First-principles data

compound & symmetry & functional & result \\
\hline
Hf4ZnSnO2 & P-6m2, No. 187 & SevenNet-l3i5 (machine-learned potential) & volume 16.6 Å³ per atom \\
Mg2CdZn2O5 & I-4m2, No. 119 & MS-PBEl & hole mass (harmonic mean over directions) 0.959 m_e \\